Computed values

otherwise Br-saturated Si(001)(2×1), reaction SiH2Cl2(g) → SiH2Cl* + Cl* (dissociative adsorption) at the two atoms of one dimer (bare Si and bare Si), 2.36 nm² surface cell by HSE06-D3(BJ)//r²SCAN+rVV10 with a ωB97M-V cluster correction (remark: r2SCAN+rVV10 missed its lab check on barriers) → activation barrier (from the adsorbed state) 0.28 eV, transition-state energy (relative to the separated reactants) -0.55 eV, reverse barrier 1.73 eV, overall barrier (largest rise from any state to a later one) 0.28 eV
hydroxylated α-cristobalite SiO2(101) with 4.9 single silanols per nm², reaction O-H* + P(NMe2)3 → O-P(NMe2)2* + HNMe2 (first ligand exchange), 1.63 nm² surface cell by rev-vdW-DF2//r²SCAN+rVV10 (remark: r2SCAN+rVV10 missed its lab check on barriers) → activation barrier (from the adsorbed state) 0.99 eV, transition-state energy (relative to the separated reactants) 0.12 eV, reverse barrier (from an intermediate) 1.19 eV, overall barrier (largest rise from any state to a later one, desorption included) 0.99 eV